DFT results

According to HSE06 hybrid DFT, aluminum incorporated on the yttrium sublattice in cubic yttria (charge +2, spin 1, on the Y site with 6 O at a mean 2.28 Å, about C2 symmetry, nucleus: O with 1 Al at 1.85 Å and 3 Y at 2.43 to 2.66 Å, 2.81 Å from the atom with the most spin, mean of 2 alike) has a l = 1 component of the spin population in the atom's PAW sphere of 0.087 electrons.
At the r2SCAN molecular dynamics level, a recoiling P atom in cubic indium(III) phosphide (space group F-43m, no. 216) (bonded to 4 In, 144-atom cell at 0 K, kicked along [-0.08 -1 -0.75], 33° from pointing at a bonded neighbour, on a line that passes 0.7 Å from the P atom 4.1 Å ahead) shows a maximum PKA displacement at a recoil energy of 17.2 eV of 6.37 Å.